- rhombohedral Ta3C2 (R-3c, no. 167), (10-11) face, 9.0 Å thick: HSE03 workfunction 3.60 eV
- VNiGe (P21/m), (100) surface, 10.9 Å film: r²SCAN+rVV10 density of electronic states g(E) within roughly 0.2 eV on either side of the Fermi level 0.714 states/eV per atom
- hexagonal Ta2VN3 (P-6m2, no. 187), substitutional carbon impurity at the nitrogen site (C_N) (next to 6 Ta), 1 in every 12 substituted: DFT-r2SCAN density of electronic states g(E) within roughly 0.4 eV on either side of the Fermi level 0.265 states/eV per atom
- monoclinic AsP5 (Cm, no. 8), isolated sheet, 2L: r²SCAN+rVV10 (remark: doubtful) electron affinity χ 4.33 eV
- V2AlC MAX phase (P63/mmc), Zr substituting for V, 1 in 16: AM05 (remark: doubtful: it includes the strain energy of another functional's geometry) energy of substitution 0.57 eV
- cubic ScPtAgZn (F-43m, no. 216), (110) face, 11.3 Å thick: r²SCAN+rVV10+SOC density of electronic states g(E) within roughly 0.2 eV on either side of the Fermi level 0.427 states/eV per atom
- tetragonal titanium trialuminide (I4/mmm, no. 139), substitutional gold impurity at the aluminum site (Au_Al) (site 5 of 5), 2.08% Au-doped: optB88-vdW density of electronic states g(E) within roughly 0.4 eV on either side of the Fermi level 0.416 states/eV per atom
- monoclinic Ga2PSb (Cm, no. 8), (010) face, 8.2 Å thick: PBEsol+D3(BJ) valence band maximum below the vacuum level 4.87 eV
- trigonal yttrium fluoride (P-3c1, no. 165), substitutional calcium impurity at the yttrium site (Ca_Y), 1 in every 6 substituted: r²SCAN+D3(BJ) total magnetic moment per cell 0.999 Bohr magnetons, largest on-site spin moment 0.101 Bohr magnetons
- cubic LiAc2FeO6 (Fm-3m, no. 225), neutral lithium-on-iron antisite defect (Li_Fe), 40-atom supercell: HISS (remark: not the ground state) computed E_gap (HOMO-LUMO) 0.000 eV, total magnetic moment per cell 13 Bohr magnetons, largest on-site spin moment 2.826 Bohr magnetons
- La2Pd5Ge2 (P4/mmm), neutral Pd vacancy (12-fold site), 36-atom cell: AM05 density of electronic states g(E) within roughly 0.4 eV on either side of the Fermi level 0.471 states/eV per atom
- tetragonal YNiAl5 (P4/mmm, no. 123): DFT-PBEsol formation energy -0.47 eV atom⁻¹